First-principles data

ωB97M-V//PBE0-D3(BJ) run on gaseous P(NMe2) finished: ground-state spin multiplicity, M = 2S + 1 = 1